DFT results

r²SCAN+U run on Cs₂CrF₆ in Fm3̄m, No. 225 (remark: the magnetic order is undecided) finished: total magnetic moment per atom = 0.22 μ_B/atom
r²SCAN+D4 run on SbCl₅ (antimony pentachloride) in C2/c, No. 15 finished: calculated band-gap energy = 2.50 eV
DFT (r2SCAN) run on ScNbMn₂Si₂ in P6̄2m, No. 189 finished: largest local moment = 3.12 μ_B, magnetic polarization J = 0.00 T, absolute DOS spin polarization at E_F = 0.0 %, FM stabilisation energy against the most favourable competing order = -11 meV per magnetic atom
DFT (r2SCAN) run on orthorhombic TiNiSi in Pnma, No. 62, (201) slab, spin-restricted finished: specific surface energy = 2.62 J/m2
DFT-PBE run on ScCrReB₆ in Pmma, No. 51 finished: E_form = -0.47 eV/atom
r²SCAN+U run on LiCrV₃O₅ in P2₁/m, No. 11 finished: atomic volume = 9.5 Å3/atom
r²SCAN+U run on NiFeO₂(OH)₂ in Fdd2, No. 43 finished: E_form = -1.23 eV/atom
DFT-PBE run on Li₂AuGe in F4̄3m, No. 216 finished: mass per unit volume = 7.75 g/cm3, energy above the convex hull of competing phases = -41 meV atom⁻¹, cohesive energy = 2.99 eV/atom, DOS at the Fermi level = 0.26 per eV per atom